Formula & System & Functional & Remark & Result \\
\hline
gas-phase reaction Mo(EtCp)(CO)2(NO) → Mo(EtCp)(CO)(NO) + CO & - & r²SCAN-D4//PBE0-D3(BJ) & this method missed its lab check & bond dissociation enthalpy at 298 K 236.3 kJ/mol \\
gas-phase reaction ScCp2(CF3) → ScCp2 + CF3 & - & ωB97M(2)//PBE0-D3(BJ) & not checked against measurements & bond dissociation enthalpy at 298 K 338.2 kJ/mol \\
gas-phase reaction InH2(OH) → InH(OH) + H & - & r²SCAN-D4//PBE0-D3(BJ) & not checked against measurements & bond dissociation enthalpy at 298 K 277.6 kJ/mol \\
gas-phase reaction Ni(CO)3(PMe3) → Ni(CO)2(PMe3) + CO & - & ωB97M-V//PBE0-D3(BJ) & this method missed its lab check; unsure, as CCSD(T) disagrees & bond dissociation enthalpy at 298 K 109.4 kJ/mol; reaction Gibbs energy, Δ$_r$G, at T = 298 K and p = 1 bar 59 kJ/mol; reaction Gibbs energy, Δ$_r$G, at T = 500 K and p = 1 bar 23 kJ/mol; reaction Gibbs energy, Δ$_r$G, at T = 700 K and p = 1 bar -12 kJ/mol \\
gas-phase reaction ReF → Re + F & - & ωB97M(2)//PBE0-D3(BJ) & a ground state's spin is unsure & bond dissociation enthalpy at 298 K 407.9 kJ/mol \\
gas-phase reaction PtBr3 → PtBr2 + Br & - & r²SCAN-D4//PBE0-D3(BJ) & not checked against measurements; spin-orbit coupling is treated only roughly & bond dissociation enthalpy at 298 K 165.2 kJ/mol \\
gas-phase reaction Mo(MeCp)(CO)2(NO) → Mo(MeCp)(CO)2 + NO & - & r²SCAN-D4//PBE0-D3(BJ) & not checked against measurements; a ground state's spin is unsure & bond dissociation enthalpy at 298 K 370.0 kJ/mol \\
gas-phase reaction RhCl3 → RhCl2 + Cl & - & PBE0-D3(BJ) & not checked against measurements; a ground state's spin is unsure & bond dissociation enthalpy at 298 K 199.5 kJ/mol; reaction entropy at a temperature of 298 K and a pressure of 1 bar 121 J/(mol K) \\
gas-phase reaction MoO2Br2 → MoOBr2 + O & - & r²SCAN-D4//PBE0-D3(BJ) & not checked against measurements & bond dissociation enthalpy at 298 K 622.2 kJ/mol \\
gas-phase reaction W(iBu)Cl5 → WCl5 + iBu & - & ωB97M(2)//PBE0-D3(BJ) & spin-orbit coupling is treated only roughly & bond dissociation enthalpy at 298 K 114.6 kJ/mol \\
gas-phase reaction Ba(dmap)2 → Ba(dmap) + dmap & dmap: 1-dimethylamino-2-propoxo & CCSD(T)//PBE0-D3(BJ) & not checked against measurements & bond dissociation enthalpy at 298 K 441.6 kJ/mol \\
gas-phase reaction WF6(NH3) → WF6 + NH3 & - & r²SCAN-D4//PBE0-D3(BJ) & this method missed its lab check & bond dissociation enthalpy at 298 K 47.2 kJ/mol \\
gas-phase reaction InMe2Ph → InMe2 + Ph & - & ωB97M-V//PBE0-D3(BJ) & not checked against measurements & bond dissociation enthalpy at 298 K 315.0 kJ/mol; reaction Gibbs energy, Δ$_r$G, at T = 298 K and p = 1 bar 262 kJ/mol; reaction Gibbs energy, Δ$_r$G, at T = 500 K and p = 1 bar 224 kJ/mol; reaction Gibbs energy, Δ$_r$G, at T = 700 K and p = 1 bar 186 kJ/mol \\
gas-phase reaction WO(OH)4 → WO(OH)3 + OH & - & ωB97M-V//PBE0-D3(BJ) & not checked against measurements & bond dissociation enthalpy at 298 K 384.2 kJ/mol; reaction Gibbs energy, Δ$_r$G, at T = 298 K and p = 1 bar 336 kJ/mol; reaction Gibbs energy, Δ$_r$G, at T = 500 K and p = 1 bar 303 kJ/mol; reaction Gibbs energy, Δ$_r$G, at T = 700 K and p = 1 bar 271 kJ/mol \\
the gas-phase reaction Nb(vinyl)Cl4 → NbCl4 + vinyl & - & PBE0-D3(BJ) & not checked against measurements & bond dissociation enthalpy at 298 K 192.1 kJ/mol; reaction entropy at a temperature of 298 K and a pressure of 1 bar 172 J/(mol K) \\
gas-phase reaction Te(iPr)2 → Te(iPr) + iPr & - & r²SCAN-D4//PBE0-D3(BJ) & - & bond dissociation enthalpy at 298 K 182.7 kJ/mol \\